| crystal | case | theory | remark | molar sublimation entropy Δ_subS_m(298 K, 1 bar) [J/(mol K)] |
|---|---|---|---|---|
| solid Cr(C11H10)(CO)3 (C11H10 has SMILES C1=CC2CC1c1ccccc12) | molecular crystal, orthorhombic Pna2_1, primitive cell with 4 formula units | rev-vdW-DF2 | this method missed its lab check on differences between like compounds; probably too high, as the crystal has no thermal expansion or disorder | 217 |
| solid Fe(tmeda)(hfac)2 | molecular crystal, space group C2/c, 2 formula units per primitive cell | rev-vdW-DF2 | this method missed its lab check on differences between like compounds; probably too high, as the crystal has no thermal expansion or disorder; a very soft mode may overstate the entropy and pressure | 268 |